Calculated properties

rhombohedral Zr2IrNi3 (R-3m, rhombohedral) / SevenNet-0 (machine-learned potential) (remark: without LO-TO splitting) / top optical phonon: 295 cm-1
rhombohedral RbNa2LaI6 (R3, rhombohedral) / SevenNet-l3i5+D3(BJ) (machine-learned potential) / shear modulus (Hill average): 3.39 GPa / Young's modulus (Hill average): 9.39 GPa / elastic constant C11: 19.17 GPa / elastic constant C12: 13.34 GPa / elastic constant C13: 10.51 GPa / elastic constant C33: 16.18 GPa
rhombohedral HfNbC (R3m, rhombohedral) / PET-OMAD-S (machine-learned potential) / lowest optical phonon at the zone centre (negative if imaginary): 152.3 cm⁻¹
ZnIr2Se4 (Fd-3m) / PBEsol / hole mass (harmonic mean over directions): 1.087 m_e / shear modulus (Hill average): 40.08 GPa / Young's modulus (Hill average): 105.9 GPa / elastic constant C11: 147.0 GPa / elastic constant C12: 74.70 GPa
orthorhombic GaInNAs (Pmn2_1, orthorhombic), -1% biaxial strain in the (001) plane / r2SCAN+SOC / density of states within about 0.2 eV of the Fermi level: 0.016 states/eV per atom / energy relative to the unstrained cell: 1.572 meV/atom / mean in-plane stress, positive in tension: -1.355 GPa
HgAs2 (Pna21) / HISS / volume: 27 Å³/atom
YIn2ScO6 (P1) / r2SCAN / bulk modulus: 163 GPa
BaPbHf2O6 (Imm2) / r2SCAN / mean electronic relative permittivity: 4.868 / long-wavelength refractive index (mean over directions): 2.206